DFT results

ωB97M-V without VV10//ωB97X-D3(BJ) predicts that gaseous c-Si6H12 (name: cyclohexasilane) has a total dipole moment of 0.00 D and an α_iso (static, electronic) of 26.7 Å³. scalar-relativistic r²SCAN gives an isolated pair of neutral Ti and Rh atoms (lowest electronic state found, positive if the Rh end is positive) a net electric dipole at a pair distance of 0.25 Å of 0.98 D, a net electric dipole at a pair distance of 0.3 Å of 0.62 D, a net electric dipole at a pair distance of 0.35 Å of -0.63 D, a net electric dipole at a pair distance of 0.4 Å of -2.65 D, a net electric dipole at a pair distance of 0.45 Å of -4.38 D and a net electric dipole at a pair distance of 0.5 Å of -3.26 D. PBE0-D3(BJ) predicts that gaseous NbF5(NMe3) has a permanent dipole moment of 4.93 D, an orbital energy of the HOMO of -9.01 eV, a calculated H-L gap of 6.55 eV, a zero-point energy (ZPE) of 356.3 kJ mol⁻¹, a standard entropy S° at 298 K of 471 J/(mol K) and a calculated harmonic wavenumber of the strongest IR absorption band of 671 1/cm. ωB97M-V without VV10//ωB97X-D3(BJ) predicts that gaseous HfClBr (name: bromochlorohafnium) (remark: spin-contaminated) has a total dipole moment of 0.09 D. scalar-relativistic r²SCAN predicts that an isolated pair of neutral As and Bi atoms (lowest electronic state found, positive if the Bi end is positive) has a net electric dipole at a pair distance of 1.4 Å of 0.36 D, a net electric dipole at a pair distance of 1.5 Å of 0.46 D, a net electric dipole at a pair distance of 1.6 Å of 0.59 D, a net electric dipole at a pair distance of 1.8 Å of 0.90 D, a net electric dipole at a pair distance of 2 Å of 1.19 D and a net electric dipole at a pair distance of 2.2 Å of 1.42 D. ωB97M-V without VV10//ωB97X-D3(BJ) predicts that gaseous HfMe4 (name: tetramethylhafnium) has a total dipole moment of 0.01 D. ωB97M-V without VV10//ωB97X-D3(BJ) gives gaseous ZrCl(OH)2 (name: chlorodihydroxozirconium) a total dipole moment of 3.31 D. scalar-relativistic r²SCAN gives a single gas-phase pair of neutral Cs and Re atoms (μ < 0 if Re is δ−, lowest-energy electronic solution found) a net electric dipole at a pair distance of 1.5 Å of -0.38 D, a net electric dipole at a pair distance of 1.6 Å of -0.56 D, a net electric dipole at a pair distance of 1.8 Å of -0.95 D, a net electric dipole at a pair distance of 2 Å of -2.33 D, a net electric dipole at a pair distance of 2.2 Å of -5.58 D and a net electric dipole at a pair distance of 2.4 Å of -6.27 D. PBE0-D3(BJ) gives gaseous Hf(NMe2)4 a permanent dipole moment of 0.01 D, an orbital energy of the HOMO of -5.77 eV, a calculated H-L gap of 5.47 eV, a zero-point energy (ZPE) of 851.6 kJ mol⁻¹, a standard entropy S° at 298 K of 632 J/(mol K) and a calculated harmonic wavenumber of the strongest IR absorption band of 2962 1/cm. ωB97M-V without VV10//ωB97X-D3(BJ) gives gaseous PdCl2(PMe3) (name: dichloro(trimethylphosphine)palladium) a total dipole moment of 6.22 D. ωB97X-D3(BJ) gives gaseous MoO(acac)2(NH2)(OH) (acac: acetylacetonate) a permanent dipole moment of 5.67 D. ωB97X-D3(BJ) gives gaseous RhH(CH3)Cl(PF3)2 a permanent dipole moment of 3.79 D. PBE0-D3(BJ) gives gaseous [Ca(OMe)2]2 a permanent dipole moment of 0.03 D, an orbital energy of the HOMO of -6.37 eV, a calculated H-L gap of 5.18 eV, a zero-point energy (ZPE) of 428.9 kJ mol⁻¹, a standard entropy S° at 298 K of 599 J/(mol K) and a calculated harmonic wavenumber of the strongest IR absorption band of 1205 1/cm. rev-vdW-DF2 predicts that gaseous Ti(C17H29)(C7H7) (C17H29 has SMILES CC(C)c1c[c-](C(C)C)c(C(C)C)c1C(C)C, C7H7 has SMILES C1=CC=C[CH-]C=C1) (from the crystal with space group P21/c, 4 formula units per primitive cell, hypothetical packing copied from the Zr analogue) has a total dipole moment of 2.57 D and an average Ti–C bond length of 2.279 Å. scalar-relativistic r²SCAN gives a single gas-phase pair of neutral Ti and Rb atoms (μ < 0 if Rb is δ−, lowest-energy electronic solution found) a net electric dipole at a pair distance of 1.2 Å of -0.11 D, a net electric dipole at a pair distance of 1.3 Å of -0.06 D, a net electric dipole at a pair distance of 1.4 Å of 0.26 D, a net electric dipole at a pair distance of 1.5 Å of 0.70 D, a net electric dipole at a pair distance of 1.6 Å of 1.25 D and a net electric dipole at a pair distance of 1.8 Å of 2.53 D. ωB97X-D3(BJ) predicts that gaseous Si(CH3)2(N(CH3)2)(cyclo[NSiH2NHSiH2]) has a permanent dipole moment of 0.26 D. scalar-relativistic r²SCAN predicts that a single gas-phase pair of neutral Cd and Ba atoms (μ < 0 if Ba is δ−, lowest-energy electronic solution found) has a net electric dipole at a pair distance of 2.4 Å of 7.79 D, a net electric dipole at a pair distance of 2.6 Å of 1.74 D, a net electric dipole at a pair distance of 2.8 Å of 1.80 D, a net electric dipole at a pair distance of 3 Å of 2.01 D, a net electric dipole at a pair distance of 3.25 Å of 2.31 D and a net electric dipole at a pair distance of 3.5 Å of 0.70 D. PBE0-D3(BJ) gives gaseous ZrCp2H2 a permanent dipole moment of 1.83 D, an orbital energy of the HOMO of -7.02 eV, a calculated H-L gap of 5.50 eV, a zero-point energy (ZPE) of 477.0 kJ mol⁻¹, a standard entropy S° at 298 K of 408 J/(mol K) and a calculated harmonic wavenumber of the strongest IR absorption band of 819 1/cm. PBE0-D3(BJ) gives gaseous Al(CH3CH(CH3)O)Cl2 a permanent electric dipole moment of 2.24 D, an E(HOMO) of -8.49 eV, a calculated H-L gap of 7.48 eV, a zero-point energy (ZPE) of 268.0 kJ mol⁻¹ and a standard entropy S° at 298 K of 407 J/(mol K). PBE0-D3(BJ) gives gaseous GaCl2(dmae) (dmae: 2-dimethylaminoethoxo) a permanent dipole moment of 6.81 D, an orbital energy of the HOMO of -7.64 eV, a calculated H-L gap of 7.10 eV, a zero-point energy (ZPE) of 390.9 kJ mol⁻¹, a standard entropy S° at 298 K of 445 J/(mol K) and a calculated harmonic wavenumber of the strongest IR absorption band of 1144 1/cm. PBE0-D3(BJ) gives gaseous Ru(dmae)2 (dmae: 2-dimethylaminoethoxo) (remark: a ground state's spin is unsure) a permanent dipole moment of 0.05 D, an orbital energy of the HOMO of -4.50 eV, a calculated H-L gap of 3.33 eV, a zero-point energy (ZPE) of 763.1 kJ mol⁻¹, a standard entropy S° at 298 K of 511 J/(mol K) and a calculated harmonic wavenumber of the strongest IR absorption band of 3009 1/cm. PBE0-D3(BJ) predicts that gaseous SiH2(PH3) has a permanent dipole moment of 3.55 D, an orbital energy of the HOMO of -6.01 eV, a calculated H-L gap of 5.19 eV, a zero-point energy (ZPE) of 109.8 kJ mol⁻¹, a standard entropy S° at 298 K of 283 J/(mol K) and a calculated harmonic wavenumber of the strongest IR absorption band of 2021 1/cm. ωB97M-V without VV10//ωB97X-D3(BJ) predicts that gaseous Si(NMe2)3 (name: tris(dimethylamido)silicon) has a total dipole moment of 0.96 D. PBE0-D3(BJ) predicts that gaseous [BPh3]2 has a permanent dipole moment of 0.00 D, an orbital energy of the HOMO of -6.98 eV, a calculated H-L gap of 4.94 eV, a zero-point energy (ZPE) of 1467.7 kJ mol⁻¹, a standard entropy S° at 298 K of 788 J/(mol K) and a calculated harmonic wavenumber of the strongest IR absorption band of 1286 1/cm. scalar-relativistic r²SCAN gives a single gas-phase pair of neutral V and Pb atoms (μ < 0 if Pb is δ−, lowest-energy electronic solution found) a net electric dipole at a pair distance of 0.3 Å of -2.66 D, a net electric dipole at a pair distance of 0.35 Å of 2.10 D, a net electric dipole at a pair distance of 0.4 Å of 2.82 D, a net electric dipole at a pair distance of 0.45 Å of 1.81 D, a net electric dipole at a pair distance of 0.5 Å of -2.26 D and a net electric dipole at a pair distance of 0.6 Å of -3.71 D. PBE0-D3(BJ) predicts that gaseous MgCp2(SMe2) has a permanent dipole moment of 4.33 D, an orbital energy of the HOMO of -5.86 eV, a calculated H-L gap of 5.39 eV, a zero-point energy (ZPE) of 642.3 kJ mol⁻¹, a standard entropy S° at 298 K of 527 J/(mol K) and a calculated harmonic wavenumber of the strongest IR absorption band of 785 1/cm. PBE0-D3(BJ) gives gaseous CoHI (remark: spin-orbit coupling is treated only roughly) a permanent dipole moment of 1.49 D, an orbital energy of the HOMO of -7.55 eV, a calculated H-L gap of 3.59 eV, a zero-point energy (ZPE) of 14.3 kJ mol⁻¹, a standard entropy S° at 298 K of 288 J/(mol K) and a calculated harmonic wavenumber of the strongest IR absorption band of 1872 1/cm. PBE0-D3(BJ) gives gaseous AsI3 a permanent dipole moment of 0.71 D, an orbital energy of the HOMO of -7.53 eV, a calculated H-L gap of 4.50 eV, a zero-point energy (ZPE) of 5.5 kJ mol⁻¹, a standard entropy S° at 298 K of 380 J/(mol K) and a calculated harmonic wavenumber of the strongest IR absorption band of 236 1/cm. ωB97M-V without VV10//ωB97X-D3(BJ) predicts that gaseous MoOS2 (name: oxodisulfidomolybdenum) has a total dipole moment of 3.67 D. ωB97X-D3(BJ) predicts that gaseous MoO2(CH3O)F has a permanent dipole moment of 3.67 D. PBE0-D3(BJ) gives gaseous SeH(vinyl) a permanent dipole moment of 0.67 D, an orbital energy of the HOMO of -6.40 eV, a calculated H-L gap of 6.08 eV, a zero-point energy (ZPE) of 130.8 kJ mol⁻¹, a standard entropy S° at 298 K of 286 J/(mol K) and a calculated harmonic wavenumber of the strongest IR absorption band of 1667 1/cm. ωB97X-D3(BJ) predicts that gaseous Ir(SiH3)(chd) (chd: 1,3-cyclohexadiene) has a permanent dipole moment of 4.38 D.